Simulation summary

cesium palladium arsenide (CsPd₄As₂) [R3̄m] was studied in DFT-r2SCAN, where its volume equals 21.9 Å3/atom.
KThPt4 [P6/mmm] was studied in DFT-r2SCAN, where its volume equals 24.5 Å3/atom.
Within DFT-PBEsol, calcium copper oxide (CaCu₂O₄) [Ccce] is found to have a volume of 12.5 Å3/atom.
Within DFT-r2SCAN, scandium nitride (Sc₇N₉) [P4/mmm] is found to have a volume of 12.2 Å3/atom.